crystal	case	theory	remark	result
adsorbed Mg5 cluster on the basal plane of monolayer 1T-HfS₂	lowest-energy non-flat-lying structure	r2SCAN+rVV10	-	d_min(Mg-Mg) in the cluster 2.99 angstrom; nearest-neighbour distance to surface S 2.56 angstrom; total Hirshfeld spin moment of the cluster 0.0 μ_B; cluster–support adhesion energy, E_adh (gas-phase cluster fixed in the adsorbed geometry as reference, positive for binding) 5.80 eV
2-atom Mg cluster on the clean TiSi₂ (C54) (001) surface	most stable of the structures adsorbed flat	r2SCAN+rVV10	the thin slab distorts; the surface is metastable, as it has a lower form	d_min(Mg-Mg) in the cluster 3.11 angstrom; nearest-neighbour distance to surface Si 2.62 angstrom; total Hirshfeld spin moment of the cluster 0.0 μ_B; cluster–support adhesion energy, E_adh (gas-phase cluster fixed in the adsorbed geometry as reference, positive for binding) 2.84 eV